Ta₂Mn₃Ge [P6₃/mmc]
functional: r2SCAN
density: 11.90 g/cc
formation energy ΔE_cp relative to the most competing phases: -11 meV atom⁻¹
cohesive energy E_c: 5.14 eV atom⁻¹
N(E_F): 0.75 per eV per atom

SrHfO₃(001) covered by Al₃Sc(111)
functional: r²SCAN+rVV10 with HSE06 band edges
electron injection barrier: 1.40 eV

ScHTe [P6₃/mmc]
functional: r2SCAN
G: 62 GPa
tensile modulus: 148 GPa

P42/mnm ZnF2(100) on P21 Te2O5(001), fit 3
functional: r²SCAN+rVV10
work per unit area to separate the interface into two free surfaces: 1.04 J m-2
minimum interfacial distance: 1.93 Å
interface dipole: 0.438 eV

Sc₅Si₃(101̄0) on BaSnO₃(110)
functional: r²SCAN+rVV10
remark: this method failed a lab check: work of separation
work per unit area to separate the interface into two free surfaces: 3.60 J m-2

KPrO₂(101̄4) on rhombohedral GeTe(112̄0)
functional: r²SCAN+rVV10
work per unit area to separate the interface into two free surfaces: 0.675 J m-2
minimum interfacial distance: 1.80 Å
interface dipole: -2.17 eV

Zn0.0625Cd0.9375Se/Zn0.5Mg0.5Te on MgSe0.6875Te0.3125(001)
functional: HSE06+SOC
CBM of Zn₀.₅Mg₀.₅Te relative to Zn₀.₀₆₂₅Cd₀.₉₃₇₅Se: 1.58 eV
VBM of Zn₀.₀₆₂₅Cd₀.₉₃₇₅Se relative to Zn₀.₅Mg₀.₅Te: -0.563 eV
theoretical band gap E_g of Zn₀.₀₆₂₅Cd₀.₉₃₇₅Se: 1.41 eV
theoretical band gap E_g of Zn₀.₅Mg₀.₅Te: 2.42 eV

Fm-3m SrCl2(110) on P-3m1 La2O3(0001)
functional: r²SCAN+rVV10 with HSE06 band edges
VBM of SrCl₂ relative to La₂O₃: -1.16 eV
CBM of SrCl₂ relative to La₂O₃: 0.218 eV